Computed values

Within r2SCAN on HSE06 geometries, lanthanum substituting for hafnium complexed with tantalum substituting for hafnium in ferroelectric orthorhombic HfO₂ (charge +1, spin 1/2, about C1 symmetry, nucleus: Ta with 7 O at 1.93 to 2.24 Å, part of the defect, 5.1 Å from the atom with the most spin) (remark: a lower, rearranged state exists; the electron may be partly the host's own) is found to have a ∫(ρ↑ − ρ↓) dV over the atom's Voronoi cell of 0.000 electrons.
An O atom (in C7H9MgO3; bonded to 2 O) of the adsorbed product of the step O-Mg(EtCp)* + O3 → O-Mg(EtCpO3)* (earlier: Mg(EtCp)2 binds at O-H and loses EtCp as EtCpH) on α-cristobalite SiO2(101) with 4.9 single silanols per nm² (coverage 0.61 per nm²) was studied in r2SCAN ΔSCF on r2SCAN+rVV10 geometries (remark: not checked against measurements; the product may have lower forms; less sure, as electrons probably drifted into a level that the hole pulls down), where its core-level O 1s binding-energy shift relative to O bonded to 2 O in gaseous O₃ equals -8.39 eV and its ΔBE_fs(O 1s) relative to O bonded to 2 O in gas-phase O₃ equals -2.49 eV.